DFT results

Cu1 Na2 Rb1 S2 [#139] | optB88-vdW | conduction-band effective mass 0.38 m₀